Calculated properties

When a free-standing (001) film of 6 cation layers cut from tetragonal (P42/nmc) Hf0.5Zr0.5O2 (indexed on a 3.6 × 3.6 × 5.2 Å cell, Hf and Zr in alternate planes, at +1.5% biaxial strain, bare) is calculated with r2SCAN+rVV10 (remark: not checked against measurements; it may have no barrier to the lower form; only metastable), the polar displacement of the cations relative to the anions in the film's middle (in-plane magnitude) is 0.056 Å and the polar displacement of the cations relative to the anions in the film's middle (out-of-plane magnitude) is 0.000 Å.

We ran r2SCAN+rVV10 on an unsupported (010) nanosheet comprising 6 cationic layers of antipolar Pbca-HfO₂ (indexed on a 10.0 × 5.2 × 5.0 Å cell, at -3% biaxial strain, bare) (remark: not checked against measurements) and found that its polar displacement of the cations relative to the anions in the film's middle (in-plane magnitude) is 0.113 Å and its polar displacement of the cations relative to the anions in the film's middle (out-of-plane magnitude) is 0.000 Å.